CsCl-type HfRu, (110)-plane biaxial strain: -3%; PBEsol; lowest optical phonon at the zone centre (negative if imaginary) 169.3 cm⁻¹
InAlPAs (space group Pmm2); PBEsol; lowest optical phonon at the zone centre (negative if imaginary) 75.78 cm⁻¹
WZrRuN3 (space group P-6); PET-OMat-S (machine-learned potential); lowest optical phonon at the zone centre (negative if imaginary) -155.7 cm⁻¹
L10 CuNi, under uniaxial strain of +3% in the [100] direction; PET-MAD-S 1.6 (machine-learned potential); lowest optical phonon at the zone centre (negative if imaginary) 216.5 cm⁻¹